α-cristobalite SiO2(101) with 4.9 single silanols per nm², reaction O-GaMe2* + AcOH → O-GaMe(OAc)* + CH4 (co-reactant's ligand exchange; following O-H* + GaMe3 → O-GaMe2* + CH4; the grafted Ga is bonded to one O and one OH of the surface), 1.63 nm² cell / rev-vdW-DF2//r2SCAN+rVV10 (remark: not checked against measurements; includes a rearrangement after desorption) / desorption energy of the gaseous product -0.19 eV
CH$_3$-Si(111) (every atop Si site bearing one CH$_3$), etch step (*Si)3Si(CH3) + HF(g) + H2O(g) → (*Si)2SiF(CH3) + *SiH + H2O(g) (HF breaking the Si-Si back bond, with H2O as the proton's relay), periodic slab with a lateral area of 1.15 nm² / HSE06-D3(BJ)//r2SCAN+rVV10 with a ωB97M-V cluster correction (remark: not checked against measurements; a better way to the gas may need less) / desorption energy of the gaseous product 0.20 eV
hydroxylated HfO$_2$($\bar{1}$11) (monoclinic) with 2.3 terminal OH, 2.3 bridging OH and 2.3 H$_2$O per square nanometre, reaction O-H* + Zr(NMe2)4 → O-Zr(NMe2)3* + HNMe2 (first ligand exchange), 1.31 nm² slab cell / HSE06-D3(BJ)//r2SCAN+rVV10 (remark: not checked against measurements; includes a rearrangement after desorption; other bonds change too) / desorption energy of the gaseous product -0.25 eV
GaAs(110) (clean surface), etch step *Ga + *AsH2 + HCl(g) → *Ga-Cl + AsH3(g) (HCl turning AsH2 into AsH3; once the site has reacted with 2 HCl), periodic slab with a lateral area of 1.35 nm² / RPBE//r2SCAN+rVV10 (remark: not checked against measurements; a better way to the gas may need less) / desorption energy of the gaseous product -0.25 eV